formula & system & functional & remark & mean bond length in cation plane 1 from the higher-E_vac surface [Å] & mean bond length in cation plane 2 from the higher-E_vac surface [Å] & mean bond length in cation plane 3 from the higher-E_vac surface [Å] & mean bond length in cation plane 4 from the higher-E_vac surface [Å] & mean bond length in cation plane 5 from the higher-E_vac surface [Å] & mean bond length in cation plane 6 from the higher-E_vac surface [Å] \\
\hline
unsupported (110) nanosheet comprising 8 cationic layers of m-Hf0.5Zr0.5O2 (P21/c) & Hf and Zr in alternate planes, with 1 × (O replaced by 2 Cl) on each face per 38 Å² cell & r²SCAN+rVV10 & not checked against measurements & 2.163 & 2.153 & 2.129 & 2.133 & 2.133 & 2.129 \\